First-principles data

Crystal, Case, Theory, Remark, "E_a,rev (from separately adsorbed products) [eV]"
HF* dissociation into F* and H* on O-covered Mo(110) (10.7 O atoms nm⁻²), periodic surface cell of 1.12 square nanometres, optB88-vdW//rev-vdW-DF2, the same calculation in rev-vdW-DF2 missed its lab check on clean surfaces' barriers; the layer rearranges into a lower form than its reference; the layer has a lower arrangement that the search missed, 1.97